Computed values

1. β-Si3N4 (P63/m), Mg on Si's site next to a vacancy of N, in its lowest form at each charge: HSE (remark: not checked against measurements) relaxation volume (charge +1, Fermi level at the valence band top) 10.8 Å³, relaxation volume (charge +1, Fermi level at the conduction band bottom) 13.0 Å³, slope of the formation energy with tensile biaxial strain in the (001) plane (charge +1, Fermi level at the valence band top) -323 meV/%, slope of the formation energy with tensile strain under uniaxial stress along [100] (charge +1, Fermi level at the valence band top, minimum over orientations) -133 meV/%, slope of the formation energy with tensile strain under uniaxial stress along [100] (charge +1, Fermi level at the valence band top, maximum over orientations) -25 meV/%
2. rutile SnO2 (P42/mnm), Cu on Sn's site, in its lowest form at each charge: DD-r2SCAN (remark: the supercell may bias an open shell's anisotropy; not checked against measurements) slope of the formation energy with tensile biaxial strain in the (001) plane (charge -1, Fermi level at the valence band top) 56 meV/%, slope of the formation energy with tensile strain under uniaxial stress along [100] (charge -1, Fermi level at the valence band top) 11 meV/%